Calculated properties

## ruthenium film growth reaction Ru(PF₃)₅(g) + 15 CH₃CH₂OH(g) → Ru(s) + 15 CH₃CHO(g) + 5 PH₃(g) + 15 HF(g)
RPBE//rev-vdW-DF2 results
remark: this method missed its lab check, putting depositions too far uphill
ΔE_rxn (electronic): 18.27 eV
free energy of reaction, ΔGr, at 200 °C and a partial pressure of 1 bar for each gas: 1.19 eV
free energy of reaction, ΔGr, at 300 °C and a partial pressure of 1 bar for each gas: -1.74 eV
free energy of reaction, ΔGr, at 400 °C and a partial pressure of 1 bar for each gas: -4.67 eV

## reaction Mo(PhMe)2(g) + 6 CH3CH(CH3)OH(g) → Mo(s) + 6 CH3C(CH3)O(g) + 14/3 CH3CHCH2(g)
optB88-vdW//rev-vdW-DF2 results
remark: this method missed its lab check, putting depositions too far uphill
ΔE_rxn (electronic): 2.17 eV
free energy of reaction, ΔGr, at 200 °C and a partial pressure of 1 bar for each gas: -2.31 eV
free energy of reaction, ΔGr, at 300 °C and a partial pressure of 1 bar for each gas: -3.13 eV
free energy of reaction, ΔGr, at 400 °C and a partial pressure of 1 bar for each gas: -3.95 eV